DFT results

Task: estimate the DD-r2SCAN result for Zr-site Mg (Mg_Zr) in m-zirconium(IV) oxide (spin magnetic moments of 0 and 1 μB in charge states 0 and -1, respectively) (remark: one charge is never the lowest (negative U); one vibration describes it poorly; the carrier changes its orbital on the way; the host also self-traps holes; from an extrapolated curve; such barriers missed their lab check, and real ones can be far lower).
Answer: Marcus-theory energy barrier to hole capture, initial charge -1 0.19 eV

Q: What does DD-r2SCAN give for In on Ga's site next to a vacancy of Ga in wurtzite GaN (P63mc) (net spin 2 μB at charge +1 and 3 μB at charge 0) (remark: the same atoms are lower as another defect; may be a broken-symmetry spin state; the spin is unsure; the carrier's state changes on the way, so the curve is extrapolated; the carrier changes its orbital on the way; such barriers missed their lab check, and real ones can be far lower)?
A: The electron capture barrier from Marcus theory (initial charge state +1) is 2.48 eV.

Q: What does HSE06 give for Si-site Rh (Rh_Si) in 3C-carborundum (spin magnetic moments of 0 and 1 μB in charge states +1 and 0, respectively) (remark: such barriers missed their lab check, and real ones can be far lower)?
A: The electron capture barrier from Marcus theory (initial charge state +1) is 0.05 eV, the classical thermal barrier for hole capture from the 1D configuration-coordinate model, starting charge state 0 is 1.86 eV and the Marcus-theory energy barrier to hole capture, initial charge 0 is 1.51 eV.

Task: estimate the DD-r2SCAN result for the Hf-vacancy pair (Hf_Ga–V_Ga) in monoclinic gallium sesquioxide (Ga sites: CN = 4 to O, d_avg = 1.84 Å, and CN = 4 to O, d_avg = 1.84 Å, M = 1 μB (q = -1), 0 μB (q = -2), metastable at q = -1) (remark: it has rearranged away from the named sites; one charge is never the lowest (negative U); the host also self-traps holes; such barriers missed their lab check, and real ones can be far lower).
Answer: Marcus-theory energy barrier to hole capture, initial charge -2 0.14 eV

Task: estimate the DD-r2SCAN result for O-site Te (Te_O) in cubic diindium trioxide (spin magnetic moments of 1 and 0 μB in charge states +5 and +4, respectively) (remark: one charge is never the lowest (negative U); it has rearranged away from the named sites; an unsure charge correction; such barriers missed their lab check, and real ones can be far lower).
Answer: electron capture barrier from Marcus theory (initial charge state +5) 0.65 eV

Q: What does r2SCAN give for Al at a substitutional site (Al_C) in diamond (carbon) (spin magnetic moments of 1 and 0 μB in charge states 0 and -1, respectively) (remark: from an extrapolated curve; such barriers missed their lab check, and real ones can be far lower)?
A: The Marcus-theory energy barrier to hole capture, initial charge -1 is 0.77 eV.

Q: What does HSE06 give for Y-site Sb (Sb_Y) in bixbyite yttrium sesquioxide (yttrium site having 6 oxygen neighbours, mean distance 2.28 Å, excess of spin-up over spin-down worth 0 μB at charge 0 and 1 μB at charge -1, charge -1 relaxed to a metastable form) (remark: one charge is never the lowest (negative U); the carrier changes its orbital on the way; the host also self-traps holes; from an extrapolated curve; such barriers missed their lab check, and real ones can be far lower)?
A: The Marcus-theory energy barrier to hole capture, initial charge -1 is 1.27 eV.

Q: What does r2SCAN give for Ti-site Ru (Ru_Ti) in rutile titanium(IV) oxide (spin magnetic moments of 2 and 1 μB in charge states 0 and -1, respectively) (remark: depends on the cell's size; such barriers missed their lab check, and real ones can be far lower)?
A: The electron capture barrier from Marcus theory (initial charge state 0) is 0.00 eV.

Q: What does DD-r2SCAN give for the B-vacancy pair (B_Si–V_N) in beta-trisilicon tetranitride (N site with 3 Si ligands, mean bond length 1.73 Å, net spin moment 1 μB when the charge is +1 and 0 μB when it is 0) (remark: one charge is never the lowest (negative U); such barriers missed their lab check, and real ones can be far lower)?
A: The electron capture barrier from Marcus theory (initial charge state +1) is 2.33 eV, the classical thermal barrier for hole capture from the 1D configuration-coordinate model, starting charge state 0 is 0.00 eV and the Marcus-theory energy barrier to hole capture, initial charge 0 is 0.01 eV.

Q: What does r2SCAN give for Zr on Si's site next to a vacancy of O in α-quartz SiO2 (P3221) (net spin 0 μB at charge +2 and 1 μB at charge +1, in a metastable form at charge +1) (remark: it has rearranged away from the named sites; one charge is never the lowest (negative U); an unsure charge correction; one vibration describes it poorly; such barriers missed their lab check, and real ones can be far lower)?
A: The Marcus-theory energy barrier to hole capture, initial charge +1 is 0.74 eV.

Task: estimate the DD-r2SCAN result for the Au-N pair (Au_Si–N_Si) in elemental silicon-I (spin magnetic moments of 2 and 1 μB in charge states 0 and -1, respectively) (remark: the spin is unsure; such barriers missed their lab check, and real ones can be far lower).
Answer: electron capture barrier from Marcus theory (initial charge state 0) 0.11 eV and Marcus-theory energy barrier to hole capture, initial charge -1 0.55 eV

Task: estimate the HISS result for S on As's site next to interstitial H in zinc-blende GaAs (F-43m) (net spin 0 μB at charge +2 and 1 μB at charge +1, in a metastable form at charge +1) (remark: one charge is never the lowest (negative U); the pair isn't bound at some charges; such barriers missed their lab check, and real ones can be far lower).
Answer: electron capture barrier from Marcus theory (initial charge state +2) 0.02 eV, classical thermal barrier for hole capture from the 1D configuration-coordinate model, starting charge state +1 0.23 eV and Marcus-theory energy barrier to hole capture, initial charge +1 0.25 eV

Task: estimate the HSE06 result for the B vacancy (V_B) in hexagonal boron nitride (spin magnetic moments of 2 and 1 μB in charge states -1 and -2, respectively) (remark: other motions may carry the capture; one vibration describes it poorly; such barriers missed their lab check, and real ones can be far lower).
Answer: electron capture barrier from Marcus theory (initial charge state -1) 0.06 eV

Task: estimate the HSE06 result for an oxygen divacancy (V_O–V_O) in m-hafnium(IV) oxide (O sites: CN = 4 to Hf, d_avg = 2.20 Å, and CN = 3 to Hf, d_avg = 2.08 Å, M = 0 μB (q = +2), 1 μB (q = +1), metastable at q = +2) (remark: the pair isn't bound at some charges; the host also self-traps holes; such barriers missed their lab check, and real ones can be far lower).
Answer: Marcus-theory energy barrier to hole capture, initial charge +1 2.39 eV

Task: estimate the r2SCAN result for Hf-site Sb (Sb_Hf) in hafnium zirconate (HfZrO4) (Pc) (M_tot = 0 μ_B at q = -3, M_tot = 1 μ_B at q = -4, metastable state at q = -4) (remark: one charge is never the lowest (negative U); the same atoms are lower as another defect; one charge would lose its carrier to a band; from an extrapolated curve; such barriers missed their lab check, and real ones can be far lower).
Answer: electron capture barrier from Marcus theory (initial charge state -3) 0.47 eV